At the r2SCAN level, the (001) MgPt₅As surface (No. 123) (terminated by a half-occupied layer of As, with 2 Pt beneath) shows an As surface-atom displacement along the outward normal, referenced to the slab center of -0.26 Å.
At the r2SCAN level, the (100) surface of Na4P4O8N4H4·2H2O (C2/c) (ending in half a plane of Na2H2 over O) shows a H surface-atom displacement along the outward normal, referenced to the slab center of -0.18 Å and a Na surface-atom displacement along the outward normal, referenced to the slab center of -0.44 Å.
According to r2SCAN, the (10-12) surface of BiRu2O6 (P-31m) (ending in O over Ru) has an O surface-atom displacement along the outward normal, referenced to the slab center of 0.03 Å.
According to r2SCAN, the (100) surface of BaTiO3 (Amm2) (ending in half a plane of BaO over TiO2) has a Ba surface-atom displacement along the outward normal, referenced to the slab center of -0.08 Å and an O surface-atom displacement along the outward normal, referenced to the slab center of -0.02 Å.